Simulation summary

| Compound | Symmetry | System | Functional | Remark | Result |
|---|---|---|---|---|---|
| KCo2Zn9 | P6/mmm | at 3 GPa | LAK | doubtful: the cell's symmetry or starting geometry may have kept it from a lower structure | density of states within about 0.4 eV of the Fermi level 0.505 states/eV per atom |
| hexagonal ordered Ta0.5Nb0.5N | P-6 | -1.5% biaxial strain in the (0001) plane | PW91 | - | density of states within about 0.4 eV of the Fermi level 0.128 states/eV per atom |
| monoclinic ordered Mo0.5W0.5S2 | P21/c | at 5 GPa | PBE | doubtful | density of states within about 0.4 eV of the Fermi level 0.836 states/eV per atom; largest spin moment on one atom 1.159 μB |
| monoclinic GeSi5C5Sn | Cm | +3.6% shear strain between [100] and [010] | PBEsol | - | density of states within about 0.4 eV of the Fermi level 0.094 states/eV per atom; energy relative to the unstrained cell 4.450 meV/atom; shear stress 3.232 GPa |
| monoclinic Ag10Cu2Sn3Sb | Pm | +0.8% uniaxial strain along [010] | PBEsol | - | density of states within about 0.4 eV of the Fermi level 0.255 states/eV per atom; energy relative to the unstrained cell 0.341 meV/atom; uniaxial stress, positive in tension 0.670 GPa |
| monoclinic Pb3Ge5 | Pm | on the lattice of Sn3Ge5 | PBEsol | - | density of states within about 0.4 eV of the Fermi level 0.407 states/eV per atom |
| orthorhombic PtCo6CuAl8 | Pmmm | - | WC | - | density of states within about 0.4 eV of the Fermi level 0.431 states/eV per atom |
| Ba2AuInCl8 | P4mm | - | PBE+D3(BJ) | - | density of states within about 0.4 eV of the Fermi level 0.120 states/eV per atom |
| monoclinic Si8C7Ge | Pm | +2% biaxial strain in the (100) plane | PBE+D3 | - | density of states within about 0.4 eV of the Fermi level 0.078 states/eV per atom |
| cubic HfWC2 | Fd-3m | - | PBE | - | density of states within about 0.4 eV of the Fermi level 0.332 states/eV per atom |
| monoclinic ordered Hf0.5Ti0.5TaSi4 | Pm | -1.2% biaxial strain in the (001) plane | PBE | - | density of states within about 0.4 eV of the Fermi level 0.413 states/eV per atom; energy relative to the unstrained cell 4.079 meV/atom; mean in-plane stress, positive in tension -3.752 GPa |
| C36 TiCo2 | P63/mmc | - | PBEsol | - | density of states within about 0.4 eV of the Fermi level 1.376 states/eV per atom; spin polarisation near the Fermi level -10.00 %; largest spin moment on one atom 0.383 μB |
| hexagonal Pb3Si3P8 | P-6 | - | PBE | - | density of states within about 0.4 eV of the Fermi level 0.393 states/eV per atom |
| monoclinic ordered Sn0.375Ge0.625 | Pm | at 1 GPa | LDA | - | density of states within about 0.4 eV of the Fermi level 0.089 states/eV per atom |
| PdCo | P-3m1 | - | PBE | not the ground state; doubtful: the average over energy may be far from the value at the Fermi level itself, and can even change the other way | density of states within about 0.4 eV of the Fermi level 1.061 states/eV per atom |
| orthorhombic ordered Hf0.375Ti0.625Si | Pmm2 | at 10 GPa | LDA | - | density of states within about 0.4 eV of the Fermi level 0.486 states/eV per atom |
| tetragonal HfNb5CN5 | P4mm | - | PBEsol | - | density of states within about 0.4 eV of the Fermi level 0.439 states/eV per atom |
| orthorhombic NbMoS4 | Pmma | at 2 GPa | PBE+D3(BJ) | doubtful | density of states within about 0.4 eV of the Fermi level 0.449 states/eV per atom |
| GaB5N4P2 | P3m1 | - | PBE+D3(BJ) | - | density of states within about 0.4 eV of the Fermi level 0.193 states/eV per atom |
| cubic PdSe2 | - | +0.8% biaxial strain in the (111) plane | PBE | - | density of states within about 0.4 eV of the Fermi level 0.569 states/eV per atom; energy relative to the unstrained cell 0.719 meV/atom; mean in-plane stress, positive in tension 0.837 GPa |
| trigonal Zr10SiAsSb6 | P-31m | +2% uniaxial strain along [0001] | r2SCAN | - | density of states within about 0.4 eV of the Fermi level 0.495 states/eV per atom; energy relative to the unstrained cell 4.049 meV/atom; uniaxial stress, positive in tension 2.899 GPa |
| monoclinic ordered ZrW0.5Mo0.5S4 | Pm | +3% biaxial strain in the (001) plane, other dimensions held | LDA | - | density of states within about 0.4 eV of the Fermi level 0.596 states/eV per atom |
| MoReS4 | P-3m1 | - | LDA (VWN) | - | density of states within about 0.4 eV of the Fermi level 0.448 states/eV per atom |
| Fe2SSe | P21/m | - | LDA | - | density of states within about 0.4 eV of the Fermi level 0.850 states/eV per atom; largest spin moment on one atom 2.336 μB |